Relaxed structures from a DFT study of these cases:
- Cu on Ga's site with added H near the interface of amorphous HfO2 on amorphous InGaZnO4
- Cu on Ga's site near the interface of amorphous HfO2 on amorphous InGaZnO4

They can include metastable forms and reference structures, such as a clean host or a free molecule. Learned potentials proposed many of the starting structures, and made any amorphous part.

A periodic cell (CuGa19Hf40In20O160Zn20, charge -2), relaxed in r2SCAN:
260
Lattice="11 0 0 0 11 0 0 0 26.3517" pbc="T T T"
O 7.883 1.055 0.042
O 6.07 8.383 0.105
In 1.738 9.304 0.247
O 4.384 5.707 0.43
O 5.196 0.058 0.457
Ga 0.857 4.345 0.714
O 3.456 8.259 0.676
In 9.519 2.157 0.915
O 10.355 5.587 0.866
Zn 5.259 2.008 0.989
O 0.219 7.951 1.123
O 7.619 9.797 1.534
Zn 6.984 7.477 1.597
O 7.182 5.408 1.721
In 4.87 9.559 1.843
O 0.745 10.289 1.839
In 1.875 1.038 1.914
In 9.693 9.565 1.874
O 0.764 2.85 1.981
O 1.845 5.381 1.962
Zn 7.278 0.586 2.139
O 3.661 2.143 2.165
Ga 9.001 5.509 2.243
In 3.667 6.586 2.237
O 6.652 2.403 2.31
O 8.791 7.462 2.297
Ga 0.673 6.778 2.485
O 9.236 3.651 2.647
O 9.277 0.833 2.66
O 5.389 7.744 2.794
O 3.209 10.448 2.804
Zn 2.954 3.76 2.879
Zn 6.234 4.17 2.991
O 2.001 7.837 3.134
O 4.502 4.861 3.429
O 5.85 10.848 3.462
O 10.468 5.929 3.627
Ga 1.63 9.627 3.588
Zn 4.239 0.94 3.696
In 0.112 3.844 3.803
Zn 8.194 2.435 3.912
O 10.35 9.284 3.925
O 1.222 0.611 4.091
In 9.136 7.609 4.539
In 10.184 0.358 4.64
O 2.007 4.02 4.562
O 7.699 6.001 4.575
In 5.839 7.207 4.789
O 6.746 3.347 4.9
O 3.726 6.83 4.909
O 7.318 8.688 4.983
Ga 6.822 10.412 4.952
O 10.203 2.622 5.19
O 8.153 0.715 5.27
O 3.75 1.748 5.355
O 2.144 9.459 5.421
In 3.679 4.812 5.532
Ga 7.275 4.783 5.928
In 2.051 0.615 6.099
Zn 5.399 2.176 6.092
Ga 3.036 8.007 6.104
O 5.655 5.607 6.318
O 5.966 0.085 6.461
O 9.931 7.505 6.475
O 10.995 10.707 6.493
O 4.786 8.463 6.726
Zn 0.416 8.766 6.796
Ga 10.667 3.021 6.954
Ga 7.718 0.994 7.209
O 1.802 7.341 7.26
O 0.105 4.748 7.373
O 8.374 4.858 7.405
O 6.564 2.455 7.529
O 3.325 4.437 7.542
O 1.051 1.908 7.593
Ga 9.787 6.071 7.572
Ga 4.85 10.104 7.593
O 3.143 10.772 7.734
O 9.264 2.11 7.766
Zn 5.561 6.953 7.762
O 8.461 10.473 7.973
Zn 1.777 5.559 8.062
In 10.378 0.323 8.442
O 7.224 7.245 8.676
O 0.627 9.507 8.812
In 7.851 3.412 8.986
Zn 2.064 2.144 9.184
Ga 4.283 4.399 9.209
O 5.696 10.395 9.188
O 4.634 6.234 9.288
O 10.308 6.656 9.307
In 7.575 9.17 9.314
Ga 2.412 9.956 9.287
O 3.974 2.587 9.514
O 3.595 8.645 9.588
Zn 5.524 1.331 9.735
O 7.431 1.513 9.79
O 2.351 5.402 10.038
O 6.197 4.302 10.132
Ga 10.953 8.31 10.066
O 2.272 0.413 10.361
O 10.215 0.865 10.414
O 9.252 3.886 10.47
Ga 3.173 7.094 10.468
In 6.399 6.502 10.569
O 9.351 9.021 10.596
Ga 9.695 5.647 10.737
Cu 4.912 9.884 10.947
O 1.428 2.721 10.967
O 1.426 7.923 11.107
O 6.681 8.586 11.154
In 8.388 0.649 11.33
Zn 0.725 0.606 11.605
Ga 1.7 4.425 11.578
O 8.249 6.287 11.648
In 3.421 1.882 11.67
O 5.415 1.531 11.751
Zn 6.394 3.184 11.883
O 0.036 5.234 11.928
O 4.525 6.798 11.868
O 3.458 4.03 12.146
In 9.808 3.262 12.457
In 8.528 8.397 12.48
O 0.326 9.986 12.627
O 4.25 9.621 12.687
O 7.927 2.211 12.792
Ga 4.399 5.331 12.938
Ga 1.053 8.342 12.97
O 8.148 10.528 13.021
O 10.719 1.577 13.214
O 6.126 4.603 13.233
Zn 5.524 8.368 13.224
O 2.577 1.032 13.357
O 10.387 7.495 13.372
O 2.02 6.721 13.489
O 1.144 3.924 13.637
Zn 7.741 5.818 13.716
O 7.155 7.64 13.827
Zn 10.158 10.713 13.902
O 9.368 4.628 14.012
Hf 0.228 5.743 14.136
Zn 3.299 10.335 14.129
Hf 1.357 2.128 14.473
Hf 7.375 0.994 14.563
O 4.211 5.535 14.784
O 1.839 8.883 14.774
O 5.623 2.293 15.06
O 4.695 8.273 15.224
Hf 2.994 7.18 15.29
Hf 5.664 4.272 15.39
O 8.889 10.896 15.398
O 0.614 0.335 15.547
O 8.379 2.382 15.673
O 7.324 5.256 15.742
O 6.067 10.872 15.702
O 2.825 2.614 15.865
O 1.635 5.685 15.854
O 10.184 6.033 15.931
O 0.021 2.805 15.956
O 3.337 10.752 16.053
Hf 9.185 4.278 16.194
Hf 4.498 1.291 16.506
Hf 9.936 1.154 16.558
Hf 5.812 9.048 16.692
Hf 1.296 9.767 16.697
O 7.507 8.094 16.902
O 10.795 8.287 17.134
O 2.4 7.883 17.163
O 5.362 4.275 17.339
Hf 0.589 6.436 17.446
Hf 1.744 3.366 17.489
O 10.882 4.363 17.662
O 5.074 7.405 17.844
O 10.444 10.623 17.837
O 5.825 1.473 18.035
O 8.306 4.612 17.976
Hf 6.735 6.107 18.099
Hf 9.022 8.776 18.124
O 9.307 2.005 18.298
O 3.45 2.292 18.275
O 2.239 10.294 18.348
O 5.102 9.913 18.495
O 2.11 5.154 18.568
O 7.952 10.429 18.574
O 1.006 2.016 18.703
Hf 3.539 8.517 18.986
Hf 5.206 3.226 19.143
O 8.106 7.186 19.166
Hf 9.818 3.801 19.302
O 10.581 6.134 19.327
Hf 9.645 0.452 19.639
Hf 6.29 0.249 19.73
Hf 2.541 0.858 19.681
O 5.83 5.307 19.675
O 1.653 7.786 19.691
O 9.958 8.906 19.98
O 6.832 2.511 20.156
O 4.544 1.273 20.375
Hf 1.379 5.779 20.376
O 8.627 4.797 20.547
O 0.486 0.173 20.613
O 4.26 7.599 20.63
O 2.987 9.931 20.609
O 0.417 4.05 20.742
O 9.667 2.229 20.77
O 4.156 3.835 20.786
O 8.091 0.183 20.93
Hf 9.248 6.715 20.894
Hf 0.777 9.127 21.035
O 2.256 1.998 21.398
O 5.97 9.92 21.432
Hf 4.676 5.727 21.568
Hf 7.537 3.536 21.728
O 0.152 7.03 21.758
O 7.884 7.832 21.85
Hf 0.365 2.255 21.876
O 2.55 5.946 21.985
Hf 4.172 9.222 22.241
Hf 4.118 2.335 22.317
O 6.51 5.201 22.271
Hf 7.889 9.783 22.391
O 2.069 8.695 22.6
O 10.059 9.547 22.573
O 4.018 0.218 22.838
O 6.154 2.421 22.866
O 8.952 5.654 22.869
O 5.082 7.38 23.074
O 4.144 4.287 23.206
O 8.706 2.901 23.264
O 0.589 0.818 23.451
O 0.394 3.402 23.527
Hf 1.523 6.969 23.453
Hf 7.243 6.724 23.557
O 8.507 0.116 24.006
O 7.242 8.768 24.112
O 3.251 2.116 24.292
Hf 9.67 4.434 24.359
Hf 10.386 10.415 24.379
O 3.96 9.257 24.506
O 6.11 0.315 24.56
Hf 7.301 2.003 24.581
O 0.09 6.024 24.605
O 2.947 6.34 24.7
Hf 4.114 0.234 24.865
O 5.89 5.833 24.879
O 0.608 8.63 24.89
Hf 1.185 2.057 25.005
Hf 3.987 4.345 25.171
O 8.478 6.363 25.261
Hf 4.581 7.412 25.324
O 8.206 3.628 25.606
O 5.554 3.058 25.717
Hf 7.255 10.033 25.795
O 10.785 0.799 25.923
O 10.72 3.33 25.929
Hf 10.146 7.275 25.877
O 9.291 9.253 25.912
O 2.238 3.696 25.992
O 2.374 0.378 26.102
Zn 6.809 4.824 26.277

A periodic cell (CuGa19Hf40In20O160Zn20, charge -2), relaxed in r2SCAN:
260
Lattice="11 0 0 0 11 0 0 0 26.3517" pbc="T T T"
O 7.87 1.063 0.056
O 6.056 8.399 0.111
In 1.731 9.315 0.239
O 4.377 5.718 0.44
O 5.181 0.085 0.456
Ga 0.864 4.353 0.716
O 3.443 8.267 0.676
In 9.523 2.175 0.904
O 10.361 5.599 0.875
Zn 5.249 2.028 1.003
O 0.214 7.964 1.119
O 7.619 9.8 1.532
Zn 6.975 7.502 1.609
O 7.176 5.427 1.716
In 4.846 9.574 1.827
O 0.741 10.304 1.835
In 1.871 1.053 1.907
In 9.691 9.582 1.862
O 0.75 2.86 1.982
O 1.841 5.387 1.974
Zn 7.278 0.611 2.098
O 3.651 2.159 2.171
Ga 8.995 5.524 2.239
In 3.656 6.596 2.243
O 6.638 2.43 2.348
O 8.789 7.473 2.292
Ga 0.661 6.786 2.481
O 9.273 0.848 2.643
O 9.223 3.669 2.651
O 5.37 7.764 2.797
O 3.195 10.462 2.812
Zn 2.949 3.769 2.899
Zn 6.224 4.206 2.987
O 1.987 7.851 3.129
O 5.835 10.873 3.398
O 4.499 4.867 3.451
O 10.457 5.943 3.631
Ga 1.61 9.638 3.582
Zn 4.225 0.952 3.707
In 0.101 3.857 3.802
Zn 8.166 2.465 3.904
O 10.344 9.303 3.916
O 1.214 0.638 4.086
O 7.668 6.023 4.547
In 9.125 7.625 4.524
In 10.181 0.38 4.62
O 1.99 4.035 4.571
In 5.799 7.245 4.798
O 3.685 6.827 4.899
Ga 6.811 10.423 4.872
O 6.746 3.346 4.983
O 7.31 8.704 4.955
O 8.149 0.721 5.233
O 10.183 2.642 5.19
O 3.728 1.787 5.353
O 2.102 9.473 5.419
In 3.661 4.821 5.553
Ga 7.257 4.848 5.92
In 2.026 0.636 6.094
Zn 5.399 2.175 6.093
Ga 2.989 8.01 6.086
O 5.933 0.108 6.341
O 5.639 5.659 6.329
O 9.898 7.537 6.47
O 10.959 10.742 6.493
O 4.758 8.488 6.657
Zn 0.386 8.803 6.806
Ga 10.63 3.043 6.954
Ga 7.714 0.983 7.132
O 1.751 7.338 7.23
O 0.092 4.763 7.37
O 8.352 4.918 7.401
Ga 4.837 10.132 7.525
O 1.003 1.921 7.602
O 6.492 2.331 7.649
O 3.313 4.439 7.559
Ga 9.803 6.103 7.57
O 3.132 10.812 7.711
O 9.206 2.147 7.759
Zn 5.499 7.021 7.775
O 8.452 10.558 8.041
Zn 1.771 5.577 8.082
In 10.376 0.373 8.468
O 7.148 7.33 8.721
O 0.611 9.551 8.814
In 7.836 3.491 8.966
O 5.758 10.503 9.031
Zn 2.062 2.18 9.155
Ga 4.267 4.429 9.252
O 4.597 6.274 9.276
O 10.318 6.689 9.298
In 7.503 9.246 9.349
Ga 2.436 9.96 9.278
Zn 5.563 1.393 9.482
O 3.965 2.588 9.513
O 3.58 8.625 9.464
O 2.358 5.41 10.042
O 6.135 4.363 10.082
Ga 10.941 8.352 10.072
O 7.329 1.887 10.154
O 2.228 0.413 10.337
O 9.28 3.933 10.429
Ga 3.18 7.14 10.443
O 10.102 0.883 10.455
In 6.359 6.541 10.572
O 9.323 9.016 10.618
Ga 9.724 5.678 10.74
O 1.385 2.716 10.93
O 1.435 7.946 11.086
In 8.266 0.487 11.339
O 6.674 8.705 11.252
Zn 0.669 0.591 11.577
In 3.382 1.816 11.609
Ga 1.716 4.402 11.574
O 8.232 6.313 11.591
Cu 5.791 10.405 11.604
O 5.338 1.263 11.702
Zn 6.447 2.963 11.773
O 0.061 5.235 11.914
O 4.545 6.764 11.864
O 3.515 3.961 12.028
In 9.762 3.16 12.361
In 8.545 8.361 12.543
O 0.374 9.986 12.636
O 4.319 9.603 12.731
O 7.93 2.075 12.875
Ga 4.468 5.228 12.862
Ga 1.079 8.335 12.962
O 6.15 4.429 13.148
O 10.777 1.587 13.22
O 8.289 10.443 13.154
O 10.41 7.473 13.344
Zn 5.473 8.249 13.289
O 2.64 1.025 13.367
O 2.03 6.711 13.468
O 1.271 3.934 13.582
Zn 7.74 5.689 13.615
O 7.134 7.502 13.791
O 9.415 4.554 13.943
Zn 10.225 10.715 13.941
Hf 0.249 5.702 14.083
Zn 3.348 10.315 14.142
Hf 1.417 2.145 14.441
Hf 7.464 0.942 14.647
O 4.244 5.488 14.699
O 1.86 8.845 14.784
O 5.683 2.244 15.096
Hf 3.004 7.123 15.27
O 4.721 8.19 15.272
Hf 5.675 4.225 15.367
O 8.977 10.875 15.506
O 0.682 0.324 15.559
O 7.359 5.168 15.637
O 8.469 2.354 15.714
O 6.106 10.829 15.742
O 1.667 5.63 15.848
O 2.892 2.604 15.856
O 0.114 2.818 15.94
O 10.216 6.01 15.877
O 3.381 10.705 16.07
Hf 9.197 4.272 16.157
Hf 4.525 1.26 16.516
Hf 10.039 1.166 16.604
Hf 5.814 9.026 16.717
Hf 1.33 9.733 16.689
O 7.514 8.078 16.91
O 10.803 8.27 17.127
O 2.411 7.841 17.159
O 5.404 4.293 17.331
Hf 0.595 6.413 17.417
Hf 1.768 3.364 17.456
O 10.885 4.353 17.654
O 8.316 4.637 17.942
O 5.082 7.399 17.896
O 10.466 10.608 17.88
O 5.843 1.471 18.047
Hf 6.734 6.108 18.131
Hf 9.037 8.781 18.122
O 9.324 2.005 18.32
O 3.468 2.295 18.276
O 2.261 10.267 18.35
O 5.108 9.91 18.518
O 1.025 1.974 18.629
O 2.114 5.15 18.56
O 7.959 10.419 18.602
Hf 3.542 8.505 18.994
Hf 5.215 3.227 19.138
O 8.108 7.198 19.176
Hf 9.811 3.817 19.293
O 10.588 6.132 19.315
Hf 6.29 0.242 19.739
Hf 9.636 0.456 19.654
Hf 2.544 0.852 19.667
O 5.832 5.309 19.695
O 1.663 7.784 19.703
O 9.965 8.876 19.992
O 6.836 2.524 20.162
O 4.548 1.271 20.378
Hf 1.381 5.774 20.361
O 8.619 4.814 20.535
O 0.482 0.18 20.616
O 2.979 9.933 20.621
O 0.424 4.039 20.718
O 4.258 7.601 20.653
O 9.658 2.244 20.784
O 4.161 3.834 20.785
Hf 9.255 6.734 20.886
O 8.085 0.191 20.952
Hf 0.786 9.128 21.033
O 2.258 2 21.38
O 5.969 9.916 21.447
Hf 4.673 5.723 21.578
Hf 7.549 3.544 21.73
O 0.156 7.026 21.758
Hf 0.367 2.257 21.869
O 7.886 7.834 21.861
O 2.546 5.934 21.982
Hf 4.169 9.222 22.247
Hf 4.119 2.334 22.309
O 6.509 5.202 22.281
Hf 7.883 9.785 22.402
O 2.066 8.691 22.608
O 10.053 9.555 22.576
O 4.017 0.224 22.838
O 6.155 2.428 22.869
O 8.95 5.646 22.867
O 5.08 7.382 23.089
O 4.144 4.289 23.208
O 8.702 2.903 23.278
O 0.592 0.822 23.45
Hf 1.522 6.96 23.444
O 0.394 3.408 23.52
Hf 7.243 6.722 23.557
O 8.502 0.119 24.021
O 7.241 8.764 24.123
O 3.249 2.123 24.29
Hf 9.671 4.437 24.359
Hf 10.387 10.422 24.376
O 3.954 9.265 24.512
O 6.109 0.316 24.56
Hf 7.294 2.007 24.583
O 0.089 6.029 24.607
O 2.947 6.339 24.7
Hf 4.111 0.243 24.865
O 5.887 5.835 24.888
O 0.601 8.637 24.889
Hf 1.186 2.068 24.999
Hf 3.99 4.353 25.173
O 8.479 6.357 25.263
Hf 4.577 7.417 25.325
O 8.216 3.623 25.624
O 5.556 3.065 25.725
Hf 7.255 10.035 25.794
O 10.779 0.816 25.92
O 10.73 3.346 25.926
Hf 10.145 7.282 25.874
O 9.29 9.259 25.912
O 2.245 3.699 26
O 2.367 0.388 26.102
Zn 6.821 4.832 26.274

A periodic cell (CuGa19Hf40In20O160Zn20), relaxed in r2SCAN:
260
Lattice="11 0 0 0 11 0 0 0 26.3517" pbc="T T T"
O 7.877 1.062 0.067
O 6.051 8.407 0.108
In 1.717 9.326 0.241
O 4.385 5.714 0.425
O 5.183 0.091 0.477
Ga 0.867 4.339 0.718
O 3.435 8.277 0.662
In 9.54 2.155 0.902
O 10.382 5.606 0.889
Zn 5.227 2.031 0.991
O 0.202 7.971 1.127
O 7.628 9.791 1.537
Zn 6.969 7.492 1.584
O 7.178 5.426 1.678
In 4.841 9.571 1.829
In 1.881 1.047 1.917
In 9.689 9.549 1.869
O 0.734 10.304 1.863
O 0.739 2.84 1.988
O 1.843 5.364 1.992
Zn 7.251 0.596 2.093
O 3.654 2.163 2.21
Ga 8.992 5.515 2.231
In 3.634 6.608 2.181
O 8.77 7.456 2.318
O 6.596 2.421 2.371
Ga 0.65 6.772 2.478
O 9.219 3.671 2.645
O 9.229 0.888 2.688
O 5.351 7.746 2.783
O 3.199 10.452 2.84
Zn 2.961 3.791 2.909
Zn 6.182 4.218 2.886
O 1.987 7.831 3.132
O 5.844 10.85 3.45
O 4.514 4.909 3.481
O 10.459 5.933 3.645
Ga 1.617 9.619 3.592
Zn 4.233 0.946 3.722
Zn 8.136 2.45 3.844
In 0.096 3.844 3.8
O 10.307 9.292 3.936
O 1.211 0.607 4.118
O 7.656 5.96 4.526
In 9.102 7.597 4.526
In 10.169 0.373 4.615
O 1.994 3.995 4.593
In 5.776 7.143 4.744
Ga 6.799 10.354 4.918
O 3.668 6.828 4.997
O 7.258 8.622 5.016
O 6.78 3.237 5.057
O 10.196 2.63 5.208
O 8.145 0.639 5.284
O 3.743 1.712 5.415
O 2.051 9.428 5.461
In 3.632 4.81 5.583
Ga 7.262 4.79 5.897
In 2.008 0.615 6.11
Zn 5.421 2.152 6.098
Ga 2.993 8.015 6.178
O 5.636 5.581 6.332
O 5.966 0.043 6.447
O 9.911 7.512 6.472
O 10.921 10.735 6.52
O 4.733 8.47 6.8
Zn 0.376 8.795 6.778
Ga 10.637 3.043 6.956
Ga 7.723 0.976 7.123
O 0.074 4.759 7.43
O 8.339 4.891 7.395
O 1.797 7.421 7.424
O 1 1.912 7.629
O 3.271 4.475 7.606
Ga 9.765 6.096 7.588
Ga 4.83 10.125 7.58
O 6.457 2.263 7.73
Zn 5.566 6.945 7.743
O 3.104 10.735 7.743
O 9.189 2.154 7.771
Zn 1.732 5.6 8.125
O 8.38 10.617 8.188
In 10.371 0.375 8.467
O 7.211 7.273 8.679
O 0.582 9.54 8.843
In 7.83 3.477 8.94
Zn 2.032 2.226 9.192
O 5.621 10.461 9.229
Ga 4.195 4.518 9.29
O 4.547 6.392 9.288
O 10.281 6.667 9.326
Ga 2.355 9.965 9.291
In 7.544 9.167 9.367
Zn 5.523 1.474 9.466
O 3.945 2.66 9.584
O 3.66 8.826 9.892
O 6.124 4.446 10.048
O 2.404 5.388 10.126
Ga 10.914 8.32 10.078
O 2.213 0.441 10.334
O 7.205 1.967 10.286
O 10.116 0.935 10.427
O 9.123 3.94 10.54
In 6.368 6.564 10.566
Ga 3.172 7.13 10.55
O 9.313 9.027 10.621
Ga 9.672 5.675 10.777
Cu 4.763 10.052 10.928
O 1.389 2.733 10.977
O 1.417 7.92 11.075
O 6.595 8.645 11.178
In 8.324 0.646 11.368
O 5.2 0.744 11.487
Zn 0.674 0.631 11.582
In 3.427 1.84 11.624
O 8.219 6.35 11.648
Zn 6.734 3.325 11.73
Ga 1.721 4.399 11.665
O 0.028 5.22 11.922
O 4.54 6.768 11.912
O 3.526 3.934 12.144
In 9.852 3.241 12.458
In 8.535 8.415 12.53
O 4.156 9.541 12.561
O 0.308 9.978 12.575
O 7.93 2.18 12.885
Ga 4.47 5.246 12.917
Ga 1.052 8.345 12.961
O 8.133 10.509 13.042
O 10.769 1.571 13.209
O 6.19 4.534 13.166
Zn 5.5 8.311 13.177
O 2.651 1.022 13.351
O 2.024 6.709 13.449
O 10.393 7.494 13.36
O 1.198 3.926 13.603
Zn 7.758 5.816 13.731
O 7.144 7.633 13.83
Zn 10.227 10.714 13.927
O 9.393 4.613 13.997
Hf 0.231 5.74 14.132
Zn 3.298 10.307 14.123
Hf 1.422 2.124 14.473
Hf 7.427 0.985 14.621
O 4.263 5.52 14.745
O 1.866 8.884 14.713
O 5.656 2.267 15.054
O 4.681 8.316 15.095
Hf 3.011 7.155 15.248
Hf 5.688 4.241 15.396
O 8.965 10.892 15.407
O 0.671 0.334 15.523
O 8.427 2.374 15.717
O 7.348 5.234 15.7
O 6.095 10.852 15.701
O 2.876 2.62 15.85
O 1.647 5.681 15.823
O 0.084 2.811 15.931
O 10.197 6.035 15.914
O 3.376 10.729 16.034
Hf 9.207 4.276 16.198
Hf 4.526 1.273 16.509
Hf 10.004 1.166 16.575
Hf 5.812 9.022 16.648
Hf 1.316 9.756 16.697
O 7.517 8.106 16.884
O 2.416 7.886 17.109
O 10.813 8.284 17.117
O 5.388 4.254 17.325
Hf 0.607 6.434 17.436
Hf 1.772 3.367 17.479
O 10.895 4.358 17.647
O 5.063 7.379 17.755
O 10.49 10.622 17.832
O 5.851 1.461 18.027
O 8.315 4.626 17.961
Hf 6.751 6.106 18.101
Hf 9.038 8.781 18.111
O 9.34 2.01 18.298
O 3.473 2.284 18.262
O 2.27 10.289 18.328
O 2.124 5.159 18.546
O 5.138 9.885 18.461
O 7.99 10.44 18.567
O 1.03 2 18.664
Hf 3.559 8.508 18.964
Hf 5.225 3.214 19.143
O 8.111 7.197 19.153
Hf 9.838 3.809 19.304
O 10.592 6.128 19.31
Hf 9.662 0.453 19.639
Hf 6.312 0.236 19.72
Hf 2.561 0.854 19.673
O 5.838 5.308 19.659
O 1.666 7.783 19.654
O 9.975 8.896 19.968
O 6.851 2.51 20.152
O 4.564 1.268 20.361
Hf 1.393 5.779 20.363
O 8.637 4.803 20.537
O 0.507 0.169 20.603
O 4.279 7.59 20.598
O 3.007 9.924 20.586
O 0.441 4.045 20.724
O 9.687 2.231 20.766
O 4.175 3.831 20.779
O 8.104 0.182 20.926
Hf 9.26 6.726 20.881
Hf 0.796 9.121 21.011
O 2.273 1.996 21.384
O 5.98 9.918 21.417
Hf 4.685 5.727 21.56
Hf 7.55 3.538 21.723
O 0.168 7.032 21.738
O 7.893 7.836 21.843
Hf 0.384 2.252 21.871
O 2.562 5.949 21.973
Hf 4.182 9.229 22.227
Hf 4.132 2.335 22.311
O 6.519 5.205 22.263
Hf 7.895 9.784 22.388
O 2.078 8.697 22.583
O 10.056 9.554 22.566
O 4.033 0.223 22.831
O 6.169 2.424 22.871
O 8.964 5.658 22.86
O 5.081 7.388 23.059
O 4.151 4.287 23.199
O 8.722 2.898 23.252
O 0.601 0.819 23.449
Hf 1.534 6.971 23.439
O 0.411 3.404 23.521
Hf 7.254 6.725 23.544
O 8.506 0.123 24.017
O 7.245 8.766 24.111
O 3.257 2.118 24.289
Hf 9.688 4.429 24.338
Hf 10.393 10.419 24.366
O 3.962 9.265 24.495
O 6.113 0.315 24.575
Hf 7.317 1.997 24.572
O 0.101 6.027 24.596
O 2.954 6.343 24.693
Hf 4.118 0.239 24.861
O 5.892 5.848 24.867
O 0.612 8.637 24.882
Hf 1.195 2.064 25.002
Hf 3.992 4.35 25.163
O 8.488 6.36 25.259
Hf 4.583 7.425 25.297
O 8.226 3.618 25.595
O 5.559 3.075 25.73
Hf 7.267 10.029 25.79
O 10.791 0.805 25.922
O 10.733 3.344 25.924
Hf 10.155 7.276 25.86
O 9.296 9.254 25.905
O 2.254 3.69 26.009
O 2.379 0.387 26.117
Zn 6.836 4.83 26.23
